Calculated properties

Nb2WZn (P4/mmm) by r²SCAN => density of states at the Fermi level with spin-orbit coupling 0.33 per eV per atom, SOC-corrected cohesive energy 5.48 eV atom⁻¹
VSn2 (Fddd) by r²SCAN => intensity reflection coefficient at 450 nm 55 %, intensity reflection coefficient at 550 nm 55 %, intensity reflection coefficient at 633 nm 54 %, intensity reflection coefficient at 650 nm 54 %
YRhSi (P21/c) by r²SCAN => volume per atom 18.5 Å³ per atom
C3H9ClN2O2 (P21) by r2SCAN+rVV10 shifted to the HSE06 gap => photon energy at which the direct absorption coefficient reaches 1 μm⁻¹ 6.68 eV, calculated blueshift of the absorption onset from the bandgap 0.04 eV, photon energy at which the direct absorption coefficient reaches 10 μm⁻¹ 6.74 eV, direct optical absorption coefficient α at λ = 589 nm 0.00 per μm, photovoltaic efficiency limit of a 0.5 μm film from direct optical transitions 0.0 %